Task: estimate the the Bethe-Salpeter equation (on r2SCAN's bands) result for monoclinic LiBPO$_{4}$F (Cc) (gap: HSE06).
Answer: BSE-calculated electron–hole binding energy of the lowest-lying spin-singlet exciton 1.581 eV, energy offset ΔE of the lowest optically bright exciton from the lowest singlet state 123 meV, first bright exciton's total oscillator strength 0.36 per nm³, oscillator strength f of the lowest-energy bright exciton, maximized over light polarization 1.1 per nm³ and ΔE$_{ST}$ 346.5 meV

Task: estimate the the Bethe-Salpeter equation (on r2SCAN's bands) result for monoclinic Hg$_{3}$Re$_{2}$O$_{8}$S$_{2}$ (C2/c).
Answer: BSE-calculated electron–hole binding energy of the lowest-lying spin-singlet exciton 1.456 eV, energy offset ΔE of the lowest optically bright exciton from the lowest singlet state 538 meV, splitting between the lowest singlet and the first non-dark singlet 0.000 meV, first bright exciton's total oscillator strength 0.14 per nm³, oscillator strength f of the lowest-energy bright exciton, maximized over light polarization 0.4 per nm³ and ΔE$_{ST}$ 442.2 meV

Q: What does the Bethe-Salpeter equation (on r2SCAN's bands) give for LiLaTiO4 (Ama2) (gap: HSE06)?
A: The BSE-calculated electron–hole binding energy of the lowest-lying spin-singlet exciton is 1.476 eV, the energy offset ΔE of the lowest optically bright exciton from the lowest singlet state is 416 meV, the splitting between the lowest singlet and the first non-dark singlet is 13 meV, the first bright exciton's total oscillator strength is 0.54 per nm³, the oscillator strength f of the lowest-energy bright exciton, maximized over light polarization is 1.6 per nm³ and the ΔE$_{ST}$ is 89.8 meV.

Task: estimate the the Bethe-Salpeter equation (on r2SCAN's bands) result for monoclinic MgAl$_{2}$H$_{8}$ (magnesium aluminum hydride) (C2/m) (gap: HSE06).
Answer: BSE-calculated electron–hole binding energy of the lowest-lying spin-singlet exciton 0.615 eV, energy offset ΔE of the lowest optically bright exciton from the lowest singlet state 551 meV, first bright exciton's total oscillator strength 0.32 per nm³, oscillator strength f of the lowest-energy bright exciton, maximized over light polarization 0.9 per nm³ and ΔE$_{ST}$ 208.6 meV

Q: What does the Bethe-Salpeter equation (on r2SCAN's bands) give for orthorhombic Cs$_{3}$TaS$_{4}$ (cesium tantalum sulfide) (Pnma)?
A: The BSE-calculated electron–hole binding energy of the lowest-lying spin-singlet exciton is 1.446 eV, the energy offset ΔE of the lowest optically bright exciton from the lowest singlet state is 255 meV, the splitting between the lowest singlet and the first non-dark singlet is 255 meV, the first bright exciton's total oscillator strength is 0.29 per nm³, the oscillator strength f of the lowest-energy bright exciton, maximized over light polarization is 0.9 per nm³ and the ΔE$_{ST}$ is 269.9 meV.

Task: estimate the the Bethe-Salpeter equation (on r2SCAN's bands) result for cubic Li$_{3}$VO$_{4}$ (lithium vanadium oxide) (P$\bar{4}$3m) (gap: G0W0).
Answer: BSE-calculated electron–hole binding energy of the lowest-lying spin-singlet exciton 4.038 eV, energy offset ΔE of the lowest optically bright exciton from the lowest singlet state 340 meV, first bright exciton's total oscillator strength 0.60 per nm³, oscillator strength f of the lowest-energy bright exciton, maximized over light polarization 0.6 per nm³ and ΔE$_{ST}$ 400.9 meV

Task: estimate the the Bethe-Salpeter equation (on r2SCAN's bands) result for monoclinic BeCO$_{3}$·H$_{2}$O (Cc).
Answer: BSE-calculated electron–hole binding energy of the lowest-lying spin-singlet exciton 3.535 eV, energy offset ΔE of the lowest optically bright exciton from the lowest singlet state 1278 meV, first bright exciton's total oscillator strength 0.10 per nm³, oscillator strength f of the lowest-energy bright exciton, maximized over light polarization 0.3 per nm³ and ΔE$_{ST}$ 373.3 meV

Q: What does the Bethe-Salpeter equation (on r2SCAN's bands) give for rhombohedral CdCO$_{3}$ (R32) (gap: HSE06)?
A: The BSE-calculated electron–hole binding energy of the lowest-lying spin-singlet exciton is 1.248 eV, the energy offset ΔE of the lowest optically bright exciton from the lowest singlet state is 177 meV, the first bright exciton's total oscillator strength is 0.13 per nm³, the oscillator strength f of the lowest-energy bright exciton, maximized over light polarization is 0.4 per nm³ and the ΔE$_{ST}$ is 292.8 meV.

Q: What does the Bethe-Salpeter equation (on r2SCAN's bands) give for triclinic Ba$_{3}$Si$_{2}$B$_{6}$O$_{16}$ (P$\bar{1}$)?
A: The BSE-calculated electron–hole binding energy of the lowest-lying spin-singlet exciton is 1.719 eV, the energy offset ΔE of the lowest optically bright exciton from the lowest singlet state is 624 meV, the splitting between the lowest singlet and the first non-dark singlet is 624 meV, the first bright exciton's total oscillator strength is 0.44 per nm³, the oscillator strength f of the lowest-energy bright exciton, maximized over light polarization is 1.3 per nm³ and the ΔE$_{ST}$ is 151.8 meV.

Q: What does the Bethe-Salpeter equation (on r2SCAN's bands) give for triclinic InReO$_{4}$F$_{2}$ (P1)?
A: The BSE-calculated electron–hole binding energy of the lowest-lying spin-singlet exciton is 1.998 eV and the ΔE$_{ST}$ is 269.1 meV.

Q: What does the Bethe-Salpeter equation (on r2SCAN's bands) give for triclinic Au$_{6}$SeS$_{3}$ (P1) (gap: HSE06)?
A: The BSE-calculated electron–hole binding energy of the lowest-lying spin-singlet exciton is 0.562 eV, the energy offset ΔE of the lowest optically bright exciton from the lowest singlet state is 541 meV and the ΔE$_{ST}$ is 333.0 meV.

Q: What does the Bethe-Salpeter equation (on r2SCAN's bands) give for monoclinic Be$_{2}$GeSiN$_{4}$ (Pm)?
A: The BSE-calculated electron–hole binding energy of the lowest-lying spin-singlet exciton is 0.265 eV and the energy offset ΔE of the lowest optically bright exciton from the lowest singlet state is 0.000 meV.